Rb<sub>2</sub>TlI<sub>3</sub> (Immm), -0.75% (001) biaxial strain by PET-OMat-S (machine-learned potential) -> energy difference ΔE with respect to the unstrained lattice 0.312 meV per atom, average in-plane stress (tensile positive) -0.135 GPa
SeO<sub>2</sub> (Pmc2<sub>1</sub>), uniaxial [010] strain of +1% by rVV10 (remark: doubtful: it relaxed to a cell whose proportions differ from the given one's by over 8%) -> energy difference ΔE with respect to the unstrained lattice 0.087 meV per atom, σ (uniaxial, tension positive) 0.207 GPa
ferroelectric LiNbO<sub>3</sub>, -0.5% (11-20) biaxial strain by GGA-PBEsol -> energy difference ΔE with respect to the unstrained lattice 0.404 meV per atom, average in-plane stress (tensile positive) -1.248 GPa
MoN<sub>2</sub> (P-6m2), +2.25% (0001) biaxial strain, out-of-plane dimension fixed by GGA-PBEsol -> energy difference ΔE with respect to the unstrained lattice 20.46 meV per atom, average in-plane stress (tensile positive) 15.04 GPa
spinel ZnGa<sub>2</sub>O<sub>4</sub> (Fd-3m), uniaxial [111] strain of -1% by PET-OMat-S (machine-learned potential) -> energy difference ΔE with respect to the unstrained lattice 0.865 meV per atom, σ (uniaxial, tension positive) -2.562 GPa
GaBAs<sub>2</sub> (P3m1), +2.4% (0001) biaxial strain, out-of-plane dimension fixed by SCAN -> energy difference ΔE with respect to the unstrained lattice 14.21 meV per atom, average in-plane stress (tensile positive) 4.921 GPa
B<sub>2</sub>NP (I-42d), uniaxial strain ∥ [100]: +2%, transverse dimensions constant by GGA-PBEsol -> energy difference ΔE with respect to the unstrained lattice 5.005 meV per atom, σ (uniaxial, tension positive) 9.638 GPa
Nb<sub>3</sub>Au (Pm-3n), +1.5% (111) biaxial strain by PET-OMat-S (machine-learned potential) -> energy difference ΔE with respect to the unstrained lattice 1.908 meV per atom, average in-plane stress (tensile positive) 1.275 GPa
ordered Ge<sub>0.25</sub>Si<sub>0.75</sub> (P3m1), -1.2% (0001) biaxial strain by GGA-PBEsol -> energy difference ΔE with respect to the unstrained lattice 4.085 meV per atom, average in-plane stress (tensile positive) -2.689 GPa
RbMgTlF4 (I4mm), +1.2% biaxial strain in the (001) plane by GGA-PBEsol -> energy difference ΔE with respect to the unstrained lattice 1.347 meV per atom, average in-plane stress (tensile positive) 1.081 GPa
BaAsF (Cmcm), +2% biaxial strain in the (001) plane, other dimensions held by HSE -> energy difference ΔE with respect to the unstrained lattice 6.112 meV per atom, average in-plane stress (tensile positive) 1.894 GPa
WRu<sub>3</sub>Si<sub>4</sub> (R3), shear strain of +0.75% between the [11-20] and [1-100] directions by PET-MAD-S 1.6 (machine-learned potential) -> energy difference ΔE with respect to the unstrained lattice 0.255 meV per atom, shear stress component 0.784 GPa
ordered Hg<sub>0.5</sub>Zn<sub>0.5</sub>Te (P-4m2), -1.5% (001) biaxial strain by r²SCAN -> energy difference ΔE with respect to the unstrained lattice 2.542 meV per atom, average in-plane stress (tensile positive) -0.854 GPa
SnGe3Si6 (Imm2), +3% biaxial strain in the (100) plane by LDA -> energy difference ΔE with respect to the unstrained lattice 21.33 meV per atom, average in-plane stress (tensile positive) 5.077 GPa
Ga<sub>3</sub>Al<sub>3</sub>P<sub>2</sub>Sb<sub>4</sub> (P3m1), uniaxial [11-20] strain of +0.75% by LDA -> energy difference ΔE with respect to the unstrained lattice 0.311 meV per atom, σ (uniaxial, tension positive) 0.613 GPa
Ta<sub>3</sub>Mn<sub>3</sub>Ir<sub>3</sub>Al<sub>2</sub>Tl (Imm2), -2.25% (001) biaxial strain by r²SCAN -> energy difference ΔE with respect to the unstrained lattice 18.55 meV per atom, average in-plane stress (tensile positive) -9.082 GPa
KSnFI<sub>2</sub> (P2<sub>1</sub>/m), +1.5% (001) biaxial strain by rVV10 -> energy difference ΔE with respect to the unstrained lattice 1.033 meV per atom, average in-plane stress (tensile positive) 0.326 GPa
RaAuSeF (P4/nmm), -0.5% (110) biaxial strain by r²SCAN -> energy difference ΔE with respect to the unstrained lattice 0.175 meV per atom, average in-plane stress (tensile positive) -0.247 GPa
ordered Cs<sub>0.25</sub>Rb<sub>0.5</sub>K<sub>0.25</sub>H (P4/mmm), -3% (001) biaxial strain by N12 -> energy difference ΔE with respect to the unstrained lattice 5.285 meV per atom, average in-plane stress (tensile positive) -0.981 GPa
ordered Ga<sub>0.75</sub>Al<sub>0.25</sub>P<sub>0.25</sub>As<sub>0.75</sub> (R3m), +2.4% (11-20) biaxial strain, out-of-plane dimension fixed by GGA-PBEsol -> energy difference ΔE with respect to the unstrained lattice 13.54 meV per atom, average in-plane stress (tensile positive) 3.888 GPa
ordered Mg<sub>0.2</sub>Cd<sub>0.4</sub>Zn<sub>0.4</sub>O (R3m), +2% (10-10) biaxial strain, out-of-plane dimension fixed by r²SCAN -> energy difference ΔE with respect to the unstrained lattice 9.313 meV per atom, average in-plane stress (tensile positive) 5.328 GPa
MgCO<sub>3</sub> (P321), uniaxial [0001] strain of +1% by GGA-PBEsol -> energy difference ΔE with respect to the unstrained lattice 0.326 meV per atom, σ (uniaxial, tension positive) 1.405 GPa
α-SnS (Pnma), +2% biaxial strain in the (100) plane by r²SCAN -> energy difference ΔE with respect to the unstrained lattice 4.305 meV per atom, average in-plane stress (tensile positive) 1.289 GPa
GaNbO4 (C2/m), +3% biaxial strain in the (010) plane by GGA-PBEsol -> energy difference ΔE with respect to the unstrained lattice 19.03 meV per atom, average in-plane stress (tensile positive) 7.574 GPa
Mg<sub>3</sub>Nb<sub>2</sub>O<sub>8</sub> (C2/m), uniaxial [001] strain of -1.5% by r²SCAN -> energy difference ΔE with respect to the unstrained lattice 1.259 meV per atom, σ (uniaxial, tension positive) -2.271 GPa
OsGa<sub>3</sub> (P4<sub>2</sub>/mnm), +2.4% (001) biaxial strain by PET-OMat-S (machine-learned potential) -> energy difference ΔE with respect to the unstrained lattice 11.88 meV per atom, average in-plane stress (tensile positive) 4.226 GPa
chalcopyrite ZnGeN<sub>2</sub>, +1% (001) biaxial strain, out-of-plane dimension fixed by LDA -> energy difference ΔE with respect to the unstrained lattice 2.896 meV per atom, average in-plane stress (tensile positive) 4.061 GPa
thortveitite-type In<sub>2</sub>Si<sub>2</sub>O<sub>7</sub>, uniaxial [001] strain of -1% by optB86b-vdW -> energy difference ΔE with respect to the unstrained lattice 0.578 meV per atom, σ (uniaxial, tension positive) -1.375 GPa
AsTe<sub>2</sub> (C2/m), shear strain of +3% between the [001] and [010] directions by PBEsol+D3(BJ) -> energy difference ΔE with respect to the unstrained lattice 1.201 meV per atom, shear stress component 0.521 GPa
InN (F-43m), +1.6% (001) biaxial strain by r²SCAN -> energy difference ΔE with respect to the unstrained lattice 3.038 meV per atom, average in-plane stress (tensile positive) 2.026 GPa
CaO2 (Cmcm), +3% biaxial strain in the (001) plane, other dimensions held by GGA-PBEsol -> energy difference ΔE with respect to the unstrained lattice 10.91 meV per atom, average in-plane stress (tensile positive) 4.257 GPa
cubic ZnSe, uniaxial [110] strain of +1.5% by GGA-PBEsol -> energy difference ΔE with respect to the unstrained lattice 0.973 meV per atom, σ (uniaxial, tension positive) 1.157 GPa